Calculated properties

formula, case, functional, remark, net per-cycle Pt growth at 300 °C [atoms/nm²], net per-cycle Si growth at 300 °C [atoms/nm²]
thermal ALD of PtSi on Si-terminated PtSi(011) (b < a < c setting) using Pt(CH2CHCH2)2 followed by SiH4, "doses: 10 Pa for 2 s then 100 Pa for 10 s, with 5 s purges", a mean-field microkinetic model on optB88-vdW//rev-vdW-DF2 (worse than guessing on published processes), "this model missed its lab check; growth from the precursor alone may be false; the model has no sink for the precursor's carbon, so any that stays limits growth; saturation is unsure, as dense layers rebuild the surface; no growth of PtSi, with solid C favoured; that may be false, as this functional puts deposition too far uphill; not yet steady; a gap in growth may be false, as a full layer can jam in the model", 0.074, 0.074